Calculated properties

r2SCAN gives YPd4CuSn2 (space group R-3m) a ħω_p (intraband, unscreened) of 5.24 eV, a smallest principal value of unscreened ħω_p of 3.75 eV, a lowest plasmon energy ħω_pl of 12.80 eV, a plasmonic quality factor −ε1/ε2 at 633 nm of 0.58, a fraction of incident sunlight absorbed by an opaque specimen of 38 % and a luminous transmittance T_lum for a 10 nm thin film of 42 %.

r2SCAN predicts that SrNiZn (space group C2/m) has a ħω_p (intraband, unscreened) of 3.99 eV, a smallest principal value of unscreened ħω_p of 2.85 eV, a lowest plasmon energy ħω_pl of 6.07 eV, a plasmonic quality factor −ε1/ε2 at 633 nm of 0.19, a fraction of incident sunlight absorbed by an opaque specimen of 41 % and a luminous transmittance T_lum for a 10 nm thin film of 29 %.

r2SCAN gives α-Y a ħω_p (intraband, unscreened) of 3.04 eV, a smallest principal value of unscreened ħω_p of 2.73 eV, a lowest plasmon energy ħω_pl of 6.67 eV, a fraction of incident sunlight absorbed by an opaque specimen of 46 %, a luminous transmittance T_lum for a 10 nm thin film of 25 % and a hyperbolic bandwidth of 0.00 eV.

r2SCAN predicts that MgGaSn (space group P-1) has a ħω_p (intraband, unscreened) of 6.06 eV, a smallest principal value of unscreened ħω_p of 4.90 eV, a lowest plasmon energy ħω_pl of 13.16 eV, a plasmonic quality factor −ε1/ε2 at 633 nm of 0.82, a fraction of incident sunlight absorbed by an opaque specimen of 26 % and a luminous transmittance T_lum for a 10 nm thin film of 17 %.

r2SCAN gives Y2Cu4AuGa3 (space group P-4m2) a ħω_p (intraband, unscreened) of 5.33 eV, a smallest principal value of unscreened ħω_p of 3.55 eV, a lowest plasmon energy ħω_pl of 13.35 eV, a plasmonic quality factor −ε1/ε2 at 633 nm of 1.7, a fraction of incident sunlight absorbed by an opaque specimen of 29 % and a luminous transmittance T_lum for a 10 nm thin film of 50 %.

r2SCAN gives YScZnGa (space group F-43m) a ħω_p (intraband, unscreened) of 3.65 eV, a lowest plasmon energy ħω_pl of 13.62 eV, an onset of interband transitions of 0.39 eV, a fraction of incident sunlight absorbed by an opaque specimen of 46 %, a luminous transmittance T_lum for a 10 nm thin film of 21 % and an avg. Im ε_inter for λ from 800 to 2500 nm of 20.

r2SCAN gives Au3InSb2 (space group I4/mmm) a ħω_p (intraband, unscreened) of 7.42 eV, a smallest principal value of unscreened ħω_p of 3.64 eV, a lowest plasmon energy ħω_pl of 10.08 eV, a plasmonic quality factor −ε1/ε2 at 633 nm of 1.1, a fraction of incident sunlight absorbed by an opaque specimen of 19 % and a luminous transmittance T_lum for a 10 nm thin film of 14 %.

r2SCAN predicts that Nb8Ge (space group Fmmm) has a ħω_p (intraband, unscreened) of 3.55 eV, a smallest principal value of unscreened ħω_p of 2.93 eV, a lowest plasmon energy ħω_pl of 21.20 eV, a plasmonic quality factor −ε1/ε2 at 633 nm of 0.32, a fraction of incident sunlight absorbed by an opaque specimen of 33 % and a luminous transmittance T_lum for a 10 nm thin film of 20 %.

r²SCAN+rVV10 predicts that La3MgO (space group Imm2) has a ħω_p (intraband, unscreened) of 2.85 eV, a smallest principal value of unscreened ħω_p of 2.53 eV, a lowest plasmon energy ħω_pl of 7.36 eV, a plasmonic quality factor −ε1/ε2 at 633 nm of 0.45, a fraction of incident sunlight absorbed by an opaque specimen of 40 % and a luminous transmittance T_lum for a 10 nm thin film of 33 %.

r2SCAN gives SrGaGe (space group Imm2) a ħω_p (intraband, unscreened) of 3.75 eV, a smallest principal value of unscreened ħω_p of 2.61 eV, a lowest plasmon energy ħω_pl of 12.67 eV, a fraction of incident sunlight absorbed by an opaque specimen of 54 %, a luminous transmittance T_lum for a 10 nm thin film of 33 % and a hyperbolic bandwidth of 0.00 eV.

r2SCAN gives Sr3Zn2In3 (space group Cmcm) a ħω_p (intraband, unscreened) of 3.06 eV, a smallest principal value of unscreened ħω_p of 2.26 eV, a lowest plasmon energy ħω_pl of 10.81 eV, a plasmonic quality factor −ε1/ε2 at 633 nm of 0.23, a fraction of incident sunlight absorbed by an opaque specimen of 42 % and a luminous transmittance T_lum for a 10 nm thin film of 28 %.

r2SCAN predicts that ScAuSn (space group P63mc) has a ħω_p (intraband, unscreened) of 1.51 eV, a smallest principal value of unscreened ħω_p of 1.06 eV, a lowest plasmon energy ħω_pl of 13.05 eV, a fraction of incident sunlight absorbed by an opaque specimen of 49 %, a luminous transmittance T_lum for a 10 nm thin film of 16 % and a hyperbolic bandwidth of 0.00 eV.

r²SCAN+rVV10 predicts that Cu2VSe4 (space group P-42m) has a ħω_p (intraband, unscreened) of 2.17 eV, a smallest principal value of unscreened ħω_p of 1.92 eV, a lowest plasmon energy ħω_pl of 0.91 eV, a transparency window width above the plasmon energy of 0.00 eV, a fraction of incident sunlight absorbed by an opaque specimen of 71 % and a luminous transmittance T_lum for a 10 nm thin film of 49 %.

r2SCAN predicts that BaSrCu2As4 (space group Amm2) has a ħω_p (intraband, unscreened) of 5.07 eV, a smallest principal value of unscreened ħω_p of 1.19 eV, a lowest plasmon energy ħω_pl of 12.96 eV, a fraction of incident sunlight absorbed by an opaque specimen of 47 %, a luminous transmittance T_lum for a 10 nm thin film of 48 % and a hyperbolic bandwidth of 1.08 eV.

r2SCAN gives Ca6Pt2Au (space group Immm) a ħω_p (intraband, unscreened) of 3.25 eV, a smallest principal value of unscreened ħω_p of 3.10 eV, a lowest plasmon energy ħω_pl of 3.29 eV, a transparency window width above the plasmon energy of 0.00 eV, a plasmonic quality factor −ε1/ε2 at 633 nm of 0.64 and a fraction of incident sunlight absorbed by an opaque specimen of 39 %.

r2SCAN gives HfZr3Ru4 (space group Pmmm) a ħω_p (intraband, unscreened) of 4.61 eV, a smallest principal value of unscreened ħω_p of 4.52 eV, a lowest plasmon energy ħω_pl of 12.42 eV, a fraction of incident sunlight absorbed by an opaque specimen of 46 %, a luminous transmittance T_lum for a 10 nm thin film of 22 % and a hyperbolic bandwidth of 0.00 eV.